Calculated properties

LDA predicts that RuLa2SbO6 [#225] has an energy of formation of -2.22 eV/atom.